First-principles data

- β-Si3N4 [P63/m], interstitial Fe, net spin 3 μB at charge +1 and 2 μB at charge 0: r2SCAN + one-dimensional multiphonon theory with HSE06 coupling (remark: other routes probably dominate; such values missed their lab check badly, and real capture can be far faster) electron trapping cross-section at room temperature, direct multiphonon mechanism, trap charge +1 before capture 3.4e-20 cm²
- monoclinic HfO$_{2}$ [P2$_{1}$/c, #14], point defect $\mathrm{W_{Hf}}$, net magnetization 2 μB (q = -2), 1 μB (q = -3), metastable geometry for q = -3: HISS + one-dimensional multiphonon theory with HSE06 coupling (remark: one charge is never the lowest (negative U); the same atoms are lower as another defect; such values missed their lab check badly, and real capture can be far faster) electron trapping cross-section at room temperature, direct multiphonon mechanism, trap charge -2 before capture 1.5e-22 cm²
- 4H-SiC [P63mc], Pt on Si's site, on the hexagonal site of Si, net spin 3 μB at charge -1 and 2 μB at charge -2: DD-r2SCAN + one-dimensional multiphonon theory with HSE06 coupling (remark: such values missed their lab check badly, and real capture can be far faster) electron trapping cross-section at room temperature, direct multiphonon mechanism, trap charge -1 before capture 6.8e-18 cm²
- ZnGaInO$_{4}$ [P2/m, #10], $\mathrm{Sn_{In}}$-$\mathrm{V_{O}}$ complex, ordered-cation model, In site coordinated by 6 O at 2.19 Å on average and O site by 3 In and 1 Zn at 2.12 Å on average, total magnetization 1 μB (q = +2) and 0 μB (q = +1): HISS + one-dimensional multiphonon theory with HSE06 coupling (remark: one charge is never the lowest (negative U); the pair isn't bound at some charges; such values missed their lab check badly, and real capture can be far faster) direct non-radiative multiphonon capture cross-section for holes at room temperature, defect initially in charge state +1 1.6e-24 cm²
- alpha-Al$_{2}$O$_{3}$ [R-3c, #167], point defect $\mathrm{O_{i}}$, M$_{tot}$ = 2 μ_B at q = +2, M$_{tot}$ = 1 μ_B at q = +1: HSE06 + one-dimensional multiphonon theory (remark: the same atoms are lower as another defect; the spin is unsure; such values missed their lab check badly, and real capture can be far faster) direct non-radiative multiphonon capture cross-section for holes at room temperature, defect initially in charge state +1 1.8e-22 cm², direct non-radiative multiphonon capture cross-section for holes at 450 K, defect initially in charge state +1 4.5e-21 cm², C$_{p}$ (300 K, direct multiphonon capture, defect charge q = +1 before capture) 1.5e-15 cm³/s, E$_{a}$(σ$_{p}$) near 300 K, q = +1 before capture 0.22 eV
- α-quartz SiO2 [P3221], As on Si's site, net spin 1 μB at charge 0 and 0 μB at charge -1: HSE06 + one-dimensional multiphonon theory (remark: one charge is never the lowest (negative U); other routes probably dominate; such values missed their lab check badly, and real capture can be far faster) direct non-radiative multiphonon capture cross-section for holes at room temperature, defect initially in charge state -1 4e-24 cm², direct non-radiative multiphonon capture cross-section for holes at 150 K, defect initially in charge state -1 1.1e-24 cm², direct non-radiative multiphonon capture cross-section for holes at 450 K, defect initially in charge state -1 2.7e-23 cm², C$_{p}$ (300 K, direct multiphonon capture, defect charge q = -1 before capture) 2.3e-17 cm³/s, E$_{a}$(σ$_{p}$) near 300 K, q = -1 before capture 0.09 eV
- wurtzite GaN, $\mathrm{B_{Ga}}$-$\mathrm{V_{Ga}}$ complex, M$_{tot}$ = 2 μ_B at q = -1, M$_{tot}$ = 1 μ_B at q = -2: DD-r2SCAN + one-dimensional multiphonon theory with HSE06 coupling (remark: from an extrapolated curve; other routes probably dominate; such values missed their lab check badly, and real capture can be far faster) direct non-radiative multiphonon capture cross-section for holes at room temperature, defect initially in charge state -2 3.8e-22 cm²
- monoclinic Ga$_{2}$O$_{3}$, point defect $\mathrm{Ga_{i}}$, M$_{tot}$ = 1 μ_B at q = +2, M$_{tot}$ = 0 μ_B at q = +1: HISS + one-dimensional multiphonon theory with HSE06 coupling (remark: one charge is never the lowest (negative U); near or past the s-wave limit, so it only shows fast capture; such values missed their lab check badly, and real capture can be far faster) electron trapping cross-section at room temperature, direct multiphonon mechanism, trap charge +2 before capture 1e-11 cm²